Calculated properties

At the MS2 level, spinel CdEr2S4 shows a lattice constant a of 11.120 Å. In the lab, it shows a = 11.198 Å (spinel).
According to r2SCANh, rocksalt LiCl (at the r²SCAN equilibrium geometry) has a calculated band gap of 7.99 eV. Experimentally, LiCl (Fm-3m) has a band gap of 9.4 eV (rock salt, mostly low-temperature values).
According to PET-OMat (a learned potential that was trained on PBE), at its own relaxed structure and not DFT's, rocksalt CaSe (space group Fm-3m) has a volume of 26.6 Å³/atom.
At the r2SCANh level, cubic SiB6 shows an energy of formation of 0.52 eV/atom. When SiB6 (phase not stated) is measured, the formation enthalpy is -122 kJ/mol.